DFT results

Q: What does r2SCAN give for Pd9In2Te (space group P4/mmm)?
A: The average interband ε₂ between 800 and 2500 nm is 47.

Task: estimate the r2SCAN result for BaAg2P2 (space group I4/mmm).
Answer: average interband ε₂ between 800 and 2500 nm 9.8

Q: What does r2SCAN give for Hf6RuSb2 (space group P-62m)?
A: The average interband ε₂ between 800 and 2500 nm is 34.

Task: estimate the r2SCAN+rVV10 result for La6Ge2PS3 (space group C2/m).
Answer: average interband ε₂ between 800 and 2500 nm 8.0